Computed values

Q: What does PBEsol give for monoclinic RhCoTa (C2/m) (-1.5% biaxial (001) strain at constant perpendicular cell length)?
A: The lowest optical phonon frequency at Γ (imaginary shown as negative) is 113.4 cm-1.

Q: What does PET-OMat-S (machine-learned potential) give for tetragonal Al2In2NAs3 (P-4m2)?
A: The lowest optical phonon frequency at Γ (imaginary shown as negative) is 57.39 cm-1.

Q: What does rVV10 give for trigonal WZrSe3Te (P3m1) (external pressure of 4 GPa)?
A: The lowest optical phonon frequency at Γ (imaginary shown as negative) is 26.15 cm-1.

Q: What does MACE-MPA-0 (machine-learned potential) give for K2NaBi (P63/mmc) (-3% biaxial strain in the (0001) plane)?
A: The lowest optical phonon frequency at Γ (imaginary shown as negative) is 31.69 cm-1.